Computed values

## rhombohedral Sn3Si4C3Ge4 [#160], at 6 gigapascals
LDA results
density of states within about 0.4 eV of the Fermi level: 0.295 states/eV per atom